Simulation summary

When a surface F atom (bonded to In of the adsorbate; 1.1 Å below the adsorbate-free surface's top heavy atom) beside reacted InMe3 (split into C2H6FIn (with F from the slab, with no bond to the surface) and CH3 (on Si)) on Si(100)-(2×1), with one F on each dimer atom (coverage 0.85 per nm²) is calculated with HSE06 ΔSCF on r2SCAN+rVV10 geometries (remark: its lab check passed, but had no case like this; other products may be lower), the F 1s binding energy (referenced to the vacuum level of the adsorbate-free surface, calibrated to one measured line) is 689.30 eV.

When the gas-phase dissociative electron attachment e⁻ + SeH(NCO) → Se(NCO)⁻ + H is calculated with B2GP-PLYP-D3(BJ)//ωB97X-D3(BJ) (remark: not checked against measurements), the Eth (thermochemical, 0 K) is 0.34 eV.

We ran transition-state theory on HSE06-D3(BJ)//r2SCAN+rVV10 on PCl3 adsorbed on amorphous HfO2 with 6.7 OH per nm² (1.19 nm² cell) (remark: not checked against measurements; one patch of a glass that a learned potential made) and found that its Arrhenius Ea for molecular desorption at 250 °C is 0.85 eV, its log10(k_des/s⁻¹) for molecular desorption at 150 °C is 6.1, its log10(k_des/s⁻¹) for molecular desorption at 250 °C is 8.1, its log10(k_des/s⁻¹) for molecular desorption at 350 °C is 9.4 and its log10(k_des/s⁻¹) for molecular desorption at 450 °C is 10.3.

We ran r2SCAN+rVV10 on tricarbonyl(cycloheptatriene)molybdenum adsorbed on a full inhibitor layer of butylphosphonic acid (bound by BuPO3H2 → PC4H10O3* + ½ H2; 5.6 per nm²), less one molecule per cell, on clean TiN(100) (supercell area of 1.78 nm²) (remark: not checked against measurements; its electronic state is in doubt) and found that its molecular E_ads, negative for exothermic adsorption is -0.57 eV.